Au5Al in C2/m by r2SCAN → Im ε_inter at ħω = 3 eV 8.0, Im ε_inter at ħω = 5 eV 4.8
H-phase AlCTi2 by r2SCAN → reflectivity for light of wavelength 450 nm 48 %, reflectivity for light of wavelength 550 nm 44 %, reflectivity for light of wavelength 633 nm 43 %, reflectivity for light of wavelength 650 nm 44 %
As2BiSn in #166 by r2SCAN+rVV10 → minimum Sn–As interatomic distance 2.87 Å, minimum Bi–As interatomic distance 2.98 Å
CsIn3Cl8 in P-3m1 by r2SCAN+rVV10 shifted to the HSE06 gap → index of refraction at 589 nm for light polarized perpendicular to the c-axis 1.68, refractive index n_c at 589 nm 1.75
PtRu2Y4 in #166 by r2SCAN → electric field gradient (EFG) V_zz at ruthenium nuclei -0.27 ×10²¹ V/m², Ru quadrupolar asymmetry parameter η_Q 0.00, absolute value of the nuclear quadrupole coupling constant of ruthenium 2.99 MHz, maximum ruthenium nuclear quadrupole resonance (NQR) frequency 0.898 MHz
Ba4BrGaI2 in #10 by r2SCAN+rVV10 → unscreened plasma energy of the conduction electrons 1.78 eV, minimum unscreened plasma energy over polarizations 1.68 eV, lowest bulk plasmon energy 10.31 eV, α_s (opaque sample) 67 %, luminous transmittance T_lum for a 10 nm thin film 66 %, hyperbolic bandwidth 0.00 eV
Na2PaSe4U in #10 by r2SCAN+rVV10 → minimum Pa–Se interatomic distance 2.90 Å, minimum U–Se interatomic distance 2.93 Å, minimum Na–Se interatomic distance 2.97 Å
Rb4CaMn3F12 in Im-3m by r2SCAN+U → cell volume per atom 15.8 A^3/atom
IrO7Sr3Ti in #107 by r2SCAN → net spin moment with SOC 0.55 μB per formula unit
Ag2HfAs2O6 in C2/m by r2SCAN → valence-band separation E_v1 − E_v2 0.95 eV
AgAuSn2 in #11 by r2SCAN → plasma frequency ω_p 5.94 eV, root-mean-square Fermi velocity 8.84 ×10⁵ m/s, ρ_0λ product 13.1 ×10⁻¹⁶ Ω m², minimum plasma frequency 5.55 eV, maximum plasma frequency 6.19 eV, best-axis ρλ 12.2 ×10⁻¹⁶ Ω m²
CSn2Zr6 in #225 by r2SCAN → electric field gradient (EFG) V_zz at zirconium nuclei -18.5 ×10²¹ V/m², Zr quadrupolar asymmetry parameter η_Q 0.00, absolute value of the nuclear quadrupole coupling constant of zirconium 78.5 MHz, maximum zirconium nuclear quadrupole resonance (NQR) frequency 23.6 MHz, electric field gradient (EFG) V_zz at tin nuclei 0.00 ×10²¹ V/m², electric field gradient (EFG) V_zz at carbon nuclei 0.00 ×10²¹ V/m²